First-principles data

hydroxylated α-Al2O3(0001) surface with 15.3 bridging OH groups per nm², Al atom (in CH3AlClO3; bonded to C and Cl, and to 3 O of the surface) of the adsorbed product of the step O-AlMeCl* + O3 → O-AlCl(CH2-OOOH)* (earlier: AlMe2Cl monomer binds at O-H and loses Me as CH4), adsorbed at a surface density of 0.73 × 10¹⁴ per cm² | PBEsol ΔSCF on r2SCAN+rVV10 geometries (remark: its lab check passed, but had no case like this; its calibration, in a metal, may not carry over; the product may have lower forms) | core-level Al 2p3/2 binding energy (from the vacuum level of the adsorbate-free surface, calibrated to one measured line): 77.82 eV